Simulation summary

am-InGaZnO4, O atom (bonded to 2 In and 1 Ga; 2.49 Å from the defect) at interstitial H (charge -1; as H on metal; nearest metals Ga at 1.6 Å, In at 2.1 Å, In at 2.7 Å, Zn at 3.3 Å and In at 3.4 Å) by LAK on r2SCAN geometries (remark: such values missed their lab check; a learned potential made the glass; usually not the lowest form at this charge) → nuclear quadrupole coupling constant C_Q of ¹⁷O 4.43 MHz